Simulation summary

Q: What does optB86b-vdW give for a bilayer of α-In2Se3-type Al2Te3 (fourfold side down) on α-In2Se3-type Al2Te3 (fourfold side up) midway between AcBbA BaAcB and AcBbA CbBaC stacking (sites lettered from the bottom, anions in capitals) (remark: not checked against measurements; sensitive to the choice of valence shells)?
A: The energy relative to AcBbA BaAcB stacking is 16.57 meV per unit cell and the distance from the top atomic plane of the lower layer to the bottom atomic plane of the upper layer is 3.621 Å.